| crystal | symmetry | functional | remark | heat of formation [eV per atom] |
|---|---|---|---|---|
| HfMoN$_3$Ti | I4mm | revTPSS | doubtful: it includes the strain energy of another functional's geometry | -1.29 |